HSE06 ΔSCF gives a Hf atom (bonded to 6 O at 1.92 to 2.58 Å; 2.2 Å from the defect's centre; 4.7 Å into the amorphous HfO2 from the other interface) at an O vacancy (charge +2; 5.5 Å into the amorphous HfO2 from the interface) in a stack of non-crystalline HfO$_2$ layer over a non-crystalline SiO$_2$ underlayer (remark: atoms' shifts narrowly missed their lab check; one small model of the interface; the frozen core made Hf's shifts 21% too large in test molecules) a core-level Hf 4f binding-energy shift (relative to the same atom without the defect) of 0.66 eV.

HSE06 ΔSCF on r2SCAN geometries predicts that Hf on Si's site next to Si on N's site in beta-Si3N4 (space group P63/m) (charge +3, on the N site with 3 Si at 1.73 to 1.74 Å, atom: Hf with 6 N at 2.48 to 2.64 Å and 4 Si at 2.56 to 2.95 Å, part of the defect) (remark: such values missed their lab check, which had only other elements; the frozen core may make Hf's shifts 10 to 20% too large) has a core-level Hf 4f binding-energy shift (relative to Hf on Si's site at charge 0) of 2.32 eV.